Relaxed structures from a DFT study of Sc on Si's site next to a vacancy of C in SiC (P63mc); 4H polytype, on the C site with 4 Si at 1.88 to 1.90 Å and the Si site with 4 C at 1.88 to 1.89 Å

They can include metastable forms, forms that only their symmetry keeps from distorting, and reference structures, such as a clean host or a free molecule. Many lattices were held, and may come from another functional. Learned potentials proposed many of the starting structures, and made any amorphous part.

A supercell with the defect (79 C, 1 Sc and 79 Si atoms, charge -1), relaxed in r2SCAN:
159
Lattice="-6.1558 10.6622 0 7.6948 -2.6655 -10.0772 -12.3116 -5.3311 0" pbc="T T T"
Si -9.222 0.006 -10.075
Si -6.148 0.001 -10.075
Si -3.075 -0.028 -10.074
Si -0.012 0.011 -10.071
Si -7.637 2.664 -10.073
Si 1.481 2.672 -10.067
Si -4.49 2.596 -9.993
Si -1.664 2.6 -9.979
C -6.16 -5.33 -8.192
C -3.078 -5.334 -8.191
C -7.701 -2.665 -8.191
C -4.619 -2.665 -8.193
C -1.535 -2.671 -8.19
C 1.543 -2.673 -8.196
C 4.617 -2.672 -8.2
C -9.23 0 -8.187
C -6.157 -0.002 -8.189
C -3.074 -0.005 -8.184
C 0.001 -0.003 -8.181
C 3.072 0.001 -8.195
C -10.769 2.663 -8.194
C -7.683 2.665 -8.189
C 1.527 2.668 -8.182
C -6.148 5.326 -8.19
C -0.003 5.328 -8.185
C -4.621 2.637 -8.125
C -1.528 2.637 -8.116
C -3.076 5.293 -8.121
Si -4.619 -6.222 -7.567
Si -6.159 -3.554 -7.562
Si -3.078 -3.555 -7.563
Si 0.009 -3.562 -7.563
Si -7.696 -0.89 -7.558
Si -4.617 -0.887 -7.56
Si -1.536 -0.895 -7.554
Si 1.541 -0.902 -7.56
Si 4.609 -0.899 -7.571
Si -9.231 1.779 -7.562
Si 3.071 1.775 -7.562
Si -7.685 4.445 -7.563
Si 1.532 4.447 -7.555
Si -3.076 7.063 -7.587
Si -0.005 7.105 -7.564
Si -6.161 1.769 -7.538
Si -3.077 1.764 -7.511
Si 0.006 1.765 -7.528
Si -4.598 4.441 -7.542
Si -1.556 4.442 -7.54
C -7.701 -6.222 -5.681
C -9.237 -3.556 -5.669
C -6.155 -3.55 -5.671
C -3.081 -3.549 -5.671
C -10.771 -0.889 -5.658
C -7.695 -0.889 -5.665
C -4.618 -0.872 -5.678
C -1.538 -0.888 -5.66
C 1.541 -0.89 -5.66
C -12.313 1.776 -5.666
C -9.235 1.778 -5.666
C -6.168 1.78 -5.651
C -10.775 4.439 -5.678
C -7.696 4.443 -5.674
C -6.152 7.106 -5.667
C -3.077 7.111 -5.667
C -3.079 1.779 -5.634
C 0.008 1.77 -5.639
C -4.632 4.438 -5.639
C -1.528 4.437 -5.638
Si -6.159 -5.336 -5.062
Si -9.237 5.331 -5.057
Si -9.229 -5.333 -5.041
Si -10.769 -2.666 -5.031
Si -7.696 -2.669 -5.047
Si -1.535 -2.67 -5.046
Si -4.616 -2.647 -5.047
Si -12.311 0 -5.033
Si -9.231 0 -5.038
Si -6.157 0.008 -5.042
Si -3.078 0.005 -5.036
Si 0.005 -0.006 -5.028
Si -10.775 2.666 -5.046
Si -7.701 2.672 -5.036
Si -4.626 2.669 -5.025
Si -1.533 2.668 -5.023
Si -6.163 5.332 -5.031
Si -3.08 5.332 -5.044
Si -4.61 7.993 -5.042
Si -1.543 7.996 -5.048
C -7.698 -2.671 -3.169
C -4.616 -2.608 -3.178
C -6.159 0.025 -3.166
C -3.074 0.025 -3.162
C -13.846 2.666 -3.153
C -10.771 2.665 -3.155
C -12.319 5.315 -3.195
C -9.233 5.323 -3.189
C -7.689 7.994 -3.167
C -9.22 -5.328 -3.145
C -10.771 -2.665 -3.145
C -12.309 0.004 -3.144
C -9.231 0 -3.148
C 0.004 -0.002 -3.139
C -7.704 2.677 -3.148
C -4.625 2.675 -3.139
C -1.537 2.672 -3.139
C -6.174 5.343 -3.136
C -3.084 5.337 -3.146
C -4.612 7.999 -3.15
Si -10.78 6.239 -2.569
Si -10.76 -4.444 -2.516
Si -7.657 -4.445 -2.523
Si -12.31 -1.774 -2.514
Si -9.228 -1.782 -2.516
Si -6.184 -1.742 -2.534
Si -3.046 -1.742 -2.533
Si -13.853 0.891 -2.52
Si -10.769 0.889 -2.518
Si -7.695 0.901 -2.515
Si -4.618 0.896 -2.519
Si -1.534 0.897 -2.51
Si -15.381 3.555 -2.521
Si -12.305 3.56 -2.531
Si -9.242 3.569 -2.525
Si -6.167 3.565 -2.515
Si -3.081 3.56 -2.516
Si -7.734 6.224 -2.518
Si -4.627 6.223 -2.517
Si -6.153 8.879 -2.515
C -6.285 -1.689 -0.697
C -2.941 -1.687 -0.696
C -10.734 -4.446 -0.622
C -12.313 -1.774 -0.622
C -9.25 -1.789 -0.622
C -13.858 0.891 -0.624
C -10.772 0.874 -0.623
C -7.706 0.918 -0.621
C -4.616 0.902 -0.629
C -1.519 0.914 -0.62
C -12.287 3.536 -0.628
C -9.259 3.548 -0.627
C -15.367 3.556 -0.625
C -6.174 3.568 -0.62
C -3.084 3.562 -0.622
C -13.73 6.221 -0.617
C -7.815 6.23 -0.612
C -4.651 6.224 -0.619
C -6.127 8.878 -0.621
Sc -10.767 7.687 -0.297
Si -13.85 -2.655 -0.001
Si -10.775 -2.666 0
Si -7.682 -2.643 -0.006
Si -12.315 -0.003 -0.002
Si -9.226 -0.007 -0.003
Si -6.158 -0.001 -0.014
Si -3.069 0 -0.016
Si -4.627 2.672 -0.004
Si -18.453 5.33 -0.005
Si -3.097 5.334 0
Si -7.7 8.026 -0.003
